Calculated properties

adsorbate-free Rh (111) facet, surface Rh atom (bonded to 9 Rh, and to C of the adsorbate; level with the adsorbate-free surface's top heavy atom; one of 3 alike) beside reacted GaMe3 (split into CH3Ga (on Rh) and 2 × CH3 (on Rh)), coverage 1.01 per nm²
functional: r²SCAN ΔSCF on r²SCAN+rVV10 geometries
remark: its lab check passed, but had no case like this; other products may be lower
Rh 3d5/2 core-level binding energy relative to E_F (calibrated against one experimental peak): 306.97 eV
Rh 3d5/2 chemical shift referenced to the substrate's own Rh 3d5/2 line: -0.25 eV
Rh 3d5/2 initial-state shift vs. the substrate line: -0.32 eV
screening component of the substrate-referenced rhodium 3d5/2 binding-energy shift: 0.07 eV